SCAN run on ordered In0.5Al0.5Cl3 (space group C2) (remark: doubtful) finished: hole effective mass (harmonic mean over directions) = 2.383 m_e
HSE run on K5AgO2S (space group P4/mmm) (remark: doubtful) finished: hole effective mass (harmonic mean over directions) = 2.208 m_e
GGA-PBEsol run on BaCaBiF (space group P4/nmm) (remark: doubtful) finished: hole effective mass (harmonic mean over directions) = 0.678 m_e
GGA-PBEsol run on Sc2InAlN4 (space group R-3m) finished: hole effective mass (harmonic mean over directions) = 0.627 m_e, shear modulus (VRH average) = 123.7 GPa, Hill Young's modulus EH = 311.0 GPa, elastic stiffness c11 = 407.7 GPa, elastic stiffness c12 = 134.2 GPa
LDA run on BaPb3Se4 (space group Cmmm) (remark: doubtful) finished: hole effective mass (harmonic mean over directions) = 0.120 m_e
LDA run on In5GaSe3S3 (space group P3m1) finished: hole effective mass (harmonic mean over directions) = 0.149 m_e
GFN1-xTB (tight binding) run on ZrSi3C4 (space group Amm2) (remark: doubtful) finished: hole effective mass (harmonic mean over directions) = 5.474 m_e
TASK run on CsRbLi4Sb2 (space group Pmm2) (remark: doubtful) finished: hole effective mass (harmonic mean over directions) = 0.483 m_e
GGA-PBEsol run on LiBiTe2 (space group R-3m) finished: hole effective mass (harmonic mean over directions) = 0.943 m_e
r2SCAN+D3(BJ)-ATM run on Bi2STeCl2 (space group P3m1) finished: hole effective mass (harmonic mean over directions) = 1.634 m_e
GGA-PBEsol run on Fr2K3Cl5 (space group C2/m) (remark: doubtful) finished: hole effective mass (harmonic mean over directions) = 1.840 m_e
r²SCAN run on Cs2K3NaH4Cl2 (space group C2) (remark: doubtful) finished: hole effective mass (harmonic mean over directions) = 2.360 m_e
GGA-PBEsol run on K5PS (space group P4/mmm) (remark: doubtful) finished: hole effective mass (harmonic mean over directions) = 0.593 m_e
LDA run on CsNa2TlCl4 (space group P2/m) finished: hole effective mass (harmonic mean over directions) = 1.162 m_e
MN12-L run on B2CSe (space group I-42d) finished: hole effective mass (harmonic mean over directions) = 0.334 m_e
r²SCAN run on KCd2InSe4 (space group I-42m) finished: hole effective mass (harmonic mean over directions) = 0.474 m_e
r2SCAN+D3(BJ)-ATM run on Zn2SiO4 (space group I-42m) finished: hole effective mass (harmonic mean over directions) = 1.758 m_e
HSE run on Mg4SnSiO8 (space group F-43m) (remark: doubtful) finished: hole effective mass (harmonic mean over directions) = 1.038 m_e
TPSS run on BaSrCa2Ge2 (space group Pmn21) finished: hole effective mass (harmonic mean over directions) = 0.427 m_e
r²SCAN run on AgHg2BSe2S2 (space group Pmn21) finished: hole effective mass (harmonic mean over directions) = 0.227 m_e, max. Γ phonon freq. (computed cell) = 647.9 1/cm, energy of mixing ΔE_mix (reference states: AgHg2BS4 and AgHg2BSe4, both in space group Pmn21) = -6.372 meV per atom
WC run on Na3BiSe4 (space group I-42m) finished: hole effective mass (harmonic mean over directions) = 1.468 m_e
r²SCAN run on Ag3AuTe2 (space group R32) finished: hole effective mass (harmonic mean over directions) = 0.809 m_e
GGA-PBEsol run on MgZn2SeTeS (space group Cm) (remark: doubtful) finished: hole effective mass (harmonic mean over directions) = 0.336 m_e
rVV10 run on BiP3S6 (space group P21/m) finished: hole effective mass (harmonic mean over directions) = 0.721 m_e, max. Γ phonon freq. (computed cell) = 478.1 1/cm
rVV10 run on K2Li4BiAs (space group Pmm2) (remark: doubtful: the gap is so narrow that the bands may be inverted) finished: hole effective mass (harmonic mean over directions) = 0.178 m_e
mBJ run on ZnSc2O4 (space group Fd-3m) finished: hole effective mass (harmonic mean over directions) = 1.299 m_e
GGA-PBEsol run on CaSn2O5 (space group C2/c) finished: hole effective mass (harmonic mean over directions) = 2.138 m_e
v2-sregTM run on Cd2Zn3S2Se3 (space group Imm2) finished: hole effective mass (harmonic mean over directions) = 0.334 m_e
BEEF-vdW run on ordered AlP0.6Sb0.4 (space group I-4m2) finished: hole effective mass (harmonic mean over directions) = 0.420 m_e
GGA-PBEsol run on Cu2CdGeS3Se (space group Cm) (remark: doubtful: the gap is so narrow that the bands may be inverted) finished: hole effective mass (harmonic mean over directions) = 1.072 m_e
GGA-PBEsol run on BaSrCrTaO6 (space group F-43m) (remark: not the ground state; doubtful) finished: hole effective mass (harmonic mean over directions) = 2.632 m_e
BEEF-vdW run on Al2GaP3Ge3S3 (space group P31m) finished: hole effective mass (harmonic mean over directions) = 0.645 m_e, max. Γ phonon freq. (computed cell) = 419.9 1/cm